Q: What does r²SCAN give for Al5P3As2 (Imm2)?
A: The a is 3.928 Å, the unit-cell edge length b is 19.63 Å, the lattice constant c is 5.550 Å, the density is 2.931 g/cm³, the average nearest-neighbour interatomic distance is 2.387 Å and the shortest As nearest-neighbour distance is 2.438 Å.

Q: What does HSE give for IrZn2Ge (P63/mmc)?
A: The lowest optical phonon frequency at Γ (imaginary shown as negative) is 64.85 cm⁻¹.

Task: estimate the r2SCAN+rVV10 result for Bi3SbTe6 (Cm) (remark: doubtful: it includes the strain energy of another functional's geometry).
Answer: mixing enthalpy with respect to R3m Bi2Te3 and R3m Sb2Te3 1.241 meV/atom

Q: What does PET-MAD-S 1.6 (machine-learned potential) give for potassium hexafluoroplatinate(IV) (Fm-3m)?
A: The lowest optical phonon frequency at Γ (imaginary shown as negative) is 46.48 cm⁻¹.